Computed values

At the PW6B95-D3(BJ)//ωB97X-D3(BJ) (ωB97X-V for some structures) level, the product complex for the gas-phase ligand-exchange reaction WO(CH₃)₂F₂ + Al(CH₃)₃ → WO(CH₃)₃F + Al(CH₃)₂F (spin singlet) (remark: not checked against measurements) shows an enthalpy at 298 K relative to the separated reactants of -180.6 kJ/mol.
At the DFT (r2SCAN) level, SnO2 (P42/mnm) (rutile-type structure, in tension along [001], other stresses relaxed) shows a volume change (at 15% tensile strain) of 4.7 %, a volume change (at 17.5% tensile strain) of 5.5 % and a volume change (at 20% tensile strain) of 6.6 %.
At the DD-PBE0 on HSE06 geometries level, a defect pair of a F atom occupying an O lattice site and a Sr atom occupying a Hf lattice site in monoclinic HfO₂ (P2₁/c) (charge 0, spin 1/2, on the O site with 3 Hf at a mean 2.08 Å, about C1 symmetry, nucleus: Hf with 7 O at 1.97 to 2.32 Å, 2.1 Å from the atom with the most spin) (remark: this charge is never the stable one) shows a net spin on the atom (in its Voronoi cell) of -0.012 electrons.
According to RPBE ΔSCF on r2SCAN+rVV10 geometries, a Si atom (bonded to H and N, and to 3 Ru of the surface) of intact adsorbed SiH3(NEt2) on Ru(0001) fully covered with fcc-site H (adsorption density 0.99 nm⁻²) (remark: not checked against measurements) has a core-level Si 2p3/2 binding-energy shift (relative to Si bonded to 3 H and N in gaseous SiH3(NEt2), after adding the adsorbate-free surface's work function) of -1.26 eV.
At the ωB97M-V//r2SCAN+rVV10 level, the reaction Pb* + 2 F* + HBr(g) → Pb vacancy + PbFBr(g) + HF(g) at a top Pb atom (originally bonded to 7 F) on PbF₂(111) in the β phase (1.35 nm² supercell) (remark: r2SCAN+rVV10 missed its lab check on which materials etch; may include a rearrangement of the surface; the vacancy's form may be peculiar to r2SCAN+rVV10) shows an overall reaction energy per atom removed of 2.32 eV.
At the harmonic transition-state theory on rev-vdW-DF2 level, the reaction Ti(cyclo[CCHCHCHCH])(CH3)2(Cp)* → Ti(CH3)2(Cp)* + cyclo[CCHCHCHCH]* on Si/Ti-terminated C54-TiSi2(131) (axes a < b < c) (remark: this method missed its lab check on barriers; an adsorbate's ring lies on the surface, and has nearly left its metal) shows a log10 of the forward rate constant in s⁻¹ (200 °C) of 4.1, a log10 of the forward rate constant in s⁻¹ (300 °C) of 5.8 and a log10 of the forward rate constant in s⁻¹ (400 °C) of 7.0.
At the RPBE on rescaled rev-vdW-DF2 geometries level, Si in place of one Ti atom 0.8 Å below the Si/Ti-terminated TiSi(210) surface (axes b < c < a) (remark: the same calculation in rev-vdW-DF2 missed its lab check on pure metals) shows a substitution energy (Si taken from solid Si, Ti returned to solid Ti) of 2.80 eV and a segregation energy (from the like site 5.1 Å deep, negative if this site is favored) of -1.01 eV.
According to r2SCAN on HSE06 geometries, an oxygen divacancy in zircon (ZrSiO₄) (charge -3, spin 1/2, about C1 symmetry, nucleus: O with 1 Si at 1.61 Å and 2 Zr at 2.18 to 2.42 Å, 3.73 Å from the atom with the most spin) (remark: in a test radical the isotropic part was over 25% off the all-electron value) has an isotropic ¹⁷O hyperfine coupling a of -6.66 MHz and an axial ¹⁷O hyperfine coupling b (A∥ = a + 2b) of -1.17 MHz.
At the r2SCAN+rVV10 level, Sb on Mg's site in MgZnSe2 (P-4m2) (an ordered alloy) shows a Bader charge of the Sb atom (defect charge +3) of 1.22 e, a Bader charge of the Sb atom (defect charge +2) of 1.08 e, a Bader charge of the Sb atom (defect charge +1) of 1.00 e, a Bader charge of the Sb atom (defect charge 0) of 0.65 e and a Bader charge of the Sb atom (defect charge -1) of 0.20 e.
According to HSE06 ΔSCF on r2SCAN geometries, an O atom (neighbours Ga at 1.81 Å (which has 4 O), Ga at 1.90 Å (3 O), Zn at 1.96 Å (4 O); 3.1 Å from the defect) at an O vacancy (charge 0; the missing O was bonded to 3 Ga; nearest metals Ga at 1.5 Å, Ga at 1.5 Å, Ga at 2.4 Å, Ga at 2.9 Å and Ga at 3.3 Å) in amorphous Ga-Zn-O with Ga:Zn = 5:1 (remark: not checked against measurements; a learned potential made the glass) has a core-level O 1s binding-energy shift (relative to its element's mean in the defect-free film) of -0.50 eV.
According to DFT (r2SCAN), an N vacancy near the interface of pseudomorphic Al0.5Ga0.5N on GaN(0001) (1.6 Å into the GaN from interface 1, the Ga face, (0001), of GaN against Al0.5Ga0.5N, at a site bonded to 4 Ga, Fermi level at the VBM of GaN, against N2 molecules) (remark: one site in one model; not checked against measurements) has a formation energy (charge +3) of 2.07 eV, a formation energy (charge +2) of 1.96 eV, a formation energy (charge +1) of 1.83 eV, a formation energy (charge 0) of 4.27 eV and a formation energy (charge -1) of 6.87 eV.
At the DFT (r2SCAN) level, Ge at the Σ3 (112)[1-10] symmetric tilt grain boundary in bcc W (one solute atom per 0.74 nm²) (remark: only its sign was checked against measurements) shows a Rice-Wang change in the work of separation per solute atom (negative if embrittling) (solute at its most stable site on either fracture surface) of -2.35 eV and a change in the work of separation per area (solute at its most stable site on either fracture surface) of -0.51 J/m².